Calculated properties

HfNi5P in P4/mmm by r²SCAN → principal component of the electric field gradient at the hafnium site 1.83 ×10²¹ V/m², η of the EFG at Hf 0.00, Hf quadrupolar coupling constant CQ (absolute value) 149 MHz, maximum hafnium nuclear quadrupole resonance (NQR) frequency 32.0 MHz, principal component of the electric field gradient at the phosphorus site 3.51 ×10²¹ V/m², η of the EFG at P 0.00
Al3PtPd2Hf3 in P-6, No. 174 by r²SCAN → principal component of the electric field gradient at the aluminum site 1.07 ×10²¹ V/m², η of the EFG at Al 0.67, Al quadrupolar coupling constant CQ (absolute value) 3.81 MHz, maximum aluminum nuclear quadrupole resonance (NQR) frequency 1.06 MHz
AuCu3Pd2 in P4/mmm, No. 123 by r²SCAN → principal component of the electric field gradient at the palladium site 0.04 ×10²¹ V/m²
MoNbSe4 in P-6m2, No. 187 by r2SCAN+rVV10 → principal component of the electric field gradient at the niobium site -7.64 ×10²¹ V/m², η of the EFG at Nb 0.03, Nb quadrupolar coupling constant CQ (absolute value) 59.1 MHz, maximum niobium nuclear quadrupole resonance (NQR) frequency 9.85 MHz, principal component of the electric field gradient at the molybdenum site -8.10 ×10²¹ V/m², η of the EFG at Mo 0.00
IrLa5Ge2 in Pbam, No. 55 by r²SCAN → principal component of the electric field gradient at the germanium site -3.41 ×10²¹ V/m², η of the EFG at Ge 0.86, Ge quadrupolar coupling constant CQ (absolute value) 16.2 MHz, maximum germanium nuclear quadrupole resonance (NQR) frequency 2.52 MHz
Pd2LaO4 in I4_1/a, No. 88 by r²SCAN → principal component of the electric field gradient at the lanthanum site 2.36 ×10²¹ V/m², η of the EFG at La 0.00, La quadrupolar coupling constant CQ (absolute value) 11.7 MHz, maximum lanthanum nuclear quadrupole resonance (NQR) frequency 2.52 MHz, principal component of the electric field gradient at the oxygen site -8.80 ×10²¹ V/m², η of the EFG at O 0.75
Tl3Fr2Cl5 in C2/m, No. 12 by r2SCAN+rVV10 → principal component of the electric field gradient at the francium site -2.90 ×10²¹ V/m², η of the EFG at Fr 0.70
YbCo2Si2 in I4/mmm by r²SCAN → principal component of the electric field gradient at the cobalt site -3.04 ×10²¹ V/m², η of the EFG at Co 0.00, Co quadrupolar coupling constant CQ (absolute value) 30.8 MHz, maximum cobalt nuclear quadrupole resonance (NQR) frequency 6.61 MHz, principal component of the electric field gradient at the silicon site 2.05 ×10²¹ V/m², η of the EFG at Si 0.00
MnCrTa4 in P4/mmm, No. 123 by r²SCAN → principal component of the electric field gradient at the chromium site 1.31 ×10²¹ V/m², η of the EFG at Cr 0.00, Cr quadrupolar coupling constant CQ (absolute value) 4.73 MHz, maximum chromium nuclear quadrupole resonance (NQR) frequency 2.37 MHz, principal component of the electric field gradient at the manganese site -0.94 ×10²¹ V/m², η of the EFG at Mn 0.00
C14H20O3S in C2 by r2SCAN+rVV10 → principal component of the electric field gradient at the sulfur site -1.60 ×10²¹ V/m², η of the EFG at S 0.22, S quadrupolar coupling constant CQ (absolute value) 2.69 MHz, maximum sulfur nuclear quadrupole resonance (NQR) frequency 1.36 MHz
PaCuBaSe4 in P2_1/m, No. 11 by r2SCAN+rVV10 → principal component of the electric field gradient at the barium site -7.68 ×10²¹ V/m², η of the EFG at Ba 0.12, Ba quadrupolar coupling constant CQ (absolute value) 43.8 MHz, maximum barium nuclear quadrupole resonance (NQR) frequency 22.0 MHz, principal component of the electric field gradient at the copper site 0.86 ×10²¹ V/m², η of the EFG at Cu 0.20
Cu2Bi2SrO4Se2 in I4/mmm, No. 139 by r2SCAN+rVV10 → principal component of the electric field gradient at the oxygen site 8.42 ×10²¹ V/m², η of the EFG at O 0.86, O quadrupolar coupling constant CQ (absolute value) 5.21 MHz, maximum oxygen nuclear quadrupole resonance (NQR) frequency 1.41 MHz, principal component of the electric field gradient at the selenium site -13.1 ×10²¹ V/m², η of the EFG at Se 0.00